{"compound": "TiPtO₄", "space_group": "I4₁md, no. 109", "method": "MACE-MPA-0+D3(BJ) (machine-learned potential)", "shear modulus (Hill average) [GPa]": 60.54, "Young's modulus (Hill average) [GPa]": 166.5, "elastic constant C11 [GPa]": 397.4, "elastic constant C12 [GPa]": 59.19, "elastic constant C13 [GPa]": 177.9, "elastic constant C33 [GPa]": 392.4}
{"compound": "Al4NPAs2", "space_group": "I-42m", "method": "GGA-PBEsol", "shear modulus (Hill average) [GPa]": 49.90, "Young's modulus (Hill average) [GPa]": 127.7, "elastic constant C11 [GPa]": 143.2, "elastic constant C12 [GPa]": 74.29, "elastic constant C13 [GPa]": 75.16, "elastic constant C33 [GPa]": 133.8}
{"compound": "Pt₃Pd₃Ge₂Si", "space_group": "P6̄, no. 174", "method": "SevenNet-l3i5 (machine-learned potential)", "shear modulus (Hill average) [GPa]": 22.50, "Young's modulus (Hill average) [GPa]": 64.62, "elastic constant C11 [GPa]": 207.3, "elastic constant C12 [GPa]": 161.8, "elastic constant C13 [GPa]": 150.6, "elastic constant C33 [GPa]": 183.2}
{"compound": "CuMnTe₂", "space_group": "P4̄m2, no. 115", "method": "MACE-MPA-0 (machine-learned potential)", "shear modulus (Hill average) [GPa]": 13.23, "Young's modulus (Hill average) [GPa]": 36.22, "elastic constant C11 [GPa]": 69.31, "elastic constant C12 [GPa]": 28.21, "elastic constant C13 [GPa]": 40.78, "elastic constant C33 [GPa]": 57.90}